| Crystal | Symmetry | Case | Theory | Remark | Smallest-magnitude principal value of the ¹⁷⁷Hf hyperfine tensor [MHz] | Principal component of A(¹⁷⁷Hf) with the second-largest magnitude [MHz] | Principal component of A(¹⁷⁷Hf) with the largest absolute value [MHz] |
|---|---|---|---|---|---|---|---|
| monoclinic HfO2 | P21/c | Sr–Ta defect pair (Sr_Hf–Ta_Hf), charge 0, spin 1/2, about C1 symmetry, nucleus: Hf with 7 O at 2.03 to 2.23 Å, 3.09 Å from the atom with the most spin | HSE06 | the isotropic part lacks core polarization | -6.73 | -6.83 | -7.76 |